We ran PBEsol on HSE06 geometries on an iron-for-titanium substitution in anatase TiO$_2$ (charge -2, spin 2, about D2d symmetry, nucleus: Ti with 6 O at 1.83 to 2.00 Å, 3.75 Å from the atom with the most spin, mean of 4 alike) (remark: hardly checked against measurements for such a metal) and found that its isotropic ⁴⁷Ti hyperfine coupling a is -0.77 MHz and its axial ⁴⁷Ti hyperfine coupling b (A∥ = a + 2b) is 0.25 MHz.